Calculated properties

## BaSr3Zr4O12 (Pm)
SevenNet-l3i5 (machine-learned potential) results
energy of mixing ΔE_mix (reference states: SrZrO3 and BaZrO3, both in space group Pnma): 8.849 meV per atom